crystal; system; method; remark; molecular desorption activation energy from the local Arrhenius slope at 400 °C [eV]; log10(A_des / s⁻¹) for molecular desorption at 400 °C; log10 k_des (k_des in s⁻¹) for desorption of the intact molecule at 250 °C; log10 k_des (k_des in s⁻¹) for desorption of the intact molecule at 400 °C; log10 k_des (k_des in s⁻¹) for desorption of the intact molecule at 550 °C
amorphous HfO2 slab terminated by 6.7 F per nm²; "MoO2Cl2 adsorbed on a full inhibitor layer of butanethiol (bound by BuSH + F* → C4H9S* + HF; 4.2 per nm²), less one molecule per cell,, 1.19 nm² of surface per supercell"; transition-state theory on r²SCAN+rVV10; "not checked against measurements; one patch of a glass that a learned potential made; the slab has a lower form; with estimated vibrations"; 1.04; 18.0; 7.9; 10.2; 11.6